Calculated properties

non-crystalline In–Ga–Zn oxide with [In]:[Ga]:[Zn] = 1:2:1, O atom (of those within 4 Å) whose 1s level changes most at interstitial H (charge -1)
functional: LAK on r2SCAN geometries
remark: such values missed their lab check; a learned potential made the glass; most sites include a lasting rearrangement of the glass; most sites probably have a lower form
size of the quadrupole coupling C_Q of ¹⁷O, mean over the 4 sites where it's bonded to 1 In, 2 Ga and 1 Zn: 2.74 MHz
size of the quadrupole coupling C_Q of ¹⁷O, mean over the 3 sites where it's bonded to 1 In, 1 Ga and 1 Zn: 4.57 MHz

InGaZnO4 in a low-density amorphous state at 5.24 g/cm³, hydroxyl's O at interstitial H (charge +1)
functional: LAK on r2SCAN geometries
remark: such values missed their lab check; a learned potential made the glass; some sites aren't minima in HSE06; some sites include a lasting rearrangement of the glass
mean abs(C_Q) of ¹⁷O over 36 sites: 6.42 MHz
minimum magnitude of the ¹⁷O quadrupolar coupling constant C_Q over 36 sites: 5.11 MHz
maximum magnitude of the ¹⁷O quadrupolar coupling constant C_Q over 36 sites: 7.34 MHz
spread (1 s.d.) in the absolute value of the nuclear quadrupole coupling constant C_Q of ¹⁷O among 36 sites: 0.59 MHz